{"compound": "GaSc2N3", "space_group": "#71", "system": "neutral N vacancy (V(N)) (site 2 of 2), 30-site supercell", "method": "PBE", "average outward displacement of the defect's nearest neighbors [Å]": 0.055, "largest displacement of a host atom [Å]": 0.079}
{"compound": "AlScY2N4", "space_group": "#166", "system": "neutral antisite Y on the Sc sublattice (Y(Sc)), 32-site supercell", "method": "LDA", "average outward displacement of the defect's nearest neighbors [Å]": 0.060, "largest displacement of a host atom [Å]": 0.061}
{"compound": "W2SSe3", "space_group": "#156", "system": "neutral S vacancy (V(S)), 24-site supercell", "method": "PBE+D3(BJ)", "average outward displacement of the defect's nearest neighbors [Å]": -0.047, "largest displacement of a host atom [Å]": 0.054}
{"compound": "IrCoNiAl3", "space_group": "P4mm", "system": "neutral Co vacancy, 24-atom cell", "method": "PBEsol", "average outward displacement of the defect's nearest neighbors [Å]": -0.021, "largest displacement of a host atom [Å]": 0.071}
{"compound": "Ge3Si3N8", "space_group": "#146", "system": "neutral antisite Si on the Ge sublattice (Si(Ge)), 28-site supercell", "method": "r²SCAN", "average outward displacement of the defect's nearest neighbors [Å]": -0.090, "largest displacement of a host atom [Å]": 0.096}
{"compound": "InNa3", "space_group": "#139", "system": "neutral In vacancy (V(In)), 32-site supercell", "method": "PBEsol", "average outward displacement of the defect's nearest neighbors [Å]": 0.064, "largest displacement of a host atom [Å]": 0.090}
{"compound": "MoTaN2", "space_group": "#164", "system": "neutral Mo vacancy (V(Mo)), 36-site supercell", "method": "PBE", "average outward displacement of the defect's nearest neighbors [Å]": 0.051, "largest displacement of a host atom [Å]": 0.164}
{"compound": "MgVPBr", "space_group": "P4/mmm", "system": "neutral P vacancy, 32-atom cell", "method": "PBE", "average outward displacement of the defect's nearest neighbors [Å]": 0.311, "largest displacement of a host atom [Å]": 0.490}
{"compound": "Al2GaN3", "space_group": "#156", "system": "neutral Al vacancy (V(Al)) (site 2 of 2), biaxially strained by +2% in the (0001) plane ({111} in cubic notation), cell of 24 atoms", "method": "PBE", "average outward displacement of the defect's nearest neighbors [Å]": 0.254, "largest displacement of a host atom [Å]": 0.259}
{"compound": "SnTaSe4", "space_group": "#10", "system": "neutral Sn vacancy (V(Sn)), 24-site supercell", "method": "PBE+D3(BJ)", "average outward displacement of the defect's nearest neighbors [Å]": -0.077, "largest displacement of a host atom [Å]": 0.215}
{"compound": "CoMnNb2Sb2", "space_group": "#160", "system": "neutral Nb vacancy (V(Nb)) (10-fold site), 24-site supercell", "method": "PBE", "average outward displacement of the defect's nearest neighbors [Å]": -0.001, "largest displacement of a host atom [Å]": 0.081}
{"compound": "InScN2", "space_group": "#10", "system": "neutral In vacancy (V(In)) (site 2 of 2), 24-site supercell", "method": "PBEsol", "average outward displacement of the defect's nearest neighbors [Å]": 0.106, "largest displacement of a host atom [Å]": 0.115}
{"compound": "Hf3ZrO8", "space_group": "I-42m", "system": "neutral Zr-on-Hf antisite (8-fold site), 24-atom cell", "method": "r²SCAN", "average outward displacement of the defect's nearest neighbors [Å]": 0.012, "largest displacement of a host atom [Å]": 0.022}
{"compound": "CuAl2", "space_group": "#164", "system": "neutral Al vacancy (V(Al)), 27-site supercell", "method": "r²SCAN", "average outward displacement of the defect's nearest neighbors [Å]": -0.021, "largest displacement of a host atom [Å]": 0.042}
{"compound": "Cu2Li2SeTe", "space_group": "#99", "system": "neutral antisite Te on the Se sublattice (Te(Se)), 24-site supercell", "method": "r²SCAN", "average outward displacement of the defect's nearest neighbors [Å]": 0.078, "largest displacement of a host atom [Å]": 0.226}
{"compound": "CuAu-ordered InGaSb2", "space_group": "P-4m2", "system": "neutral In-on-Ga antisite, 32-atom cell", "method": "LDA", "average outward displacement of the defect's nearest neighbors [Å]": 0.132, "largest displacement of a host atom [Å]": 0.132}